{"formula": "Ni2Mo3Cl14", "sg": "C2/m, monoclinic", "xc": "derived from the RPA on the spins' coupling (on r2SCAN+U's orbitals)", "EFM − E_AFM for the lowest antiparallel configuration (RPA) [meV per magnetic atom]": 38}
{"formula": "Fe2OCl4", "sg": "Cmc2_1, orthorhombic", "xc": "derived from the RPA on the spins' coupling (on r2SCAN+U's orbitals)", "EFM − E_AFM for the lowest antiparallel configuration (RPA) [meV per magnetic atom]": 230}
{"formula": "Ni4O3(OH)2", "sg": "P-3m1", "xc": "derived from the RPA on the spins' coupling (on r2SCAN+U's orbitals)", "EFM − E_AFM for the lowest antiparallel configuration (RPA) [meV per magnetic atom]": 82}
{"formula": "SrLaFeTcO6", "sg": "P4/mmm, tetragonal", "xc": "derived from the RPA on the spins' coupling (on r2SCAN+U's orbitals)", "EFM − E_AFM for the lowest antiparallel configuration (RPA) [meV per magnetic atom]": 292}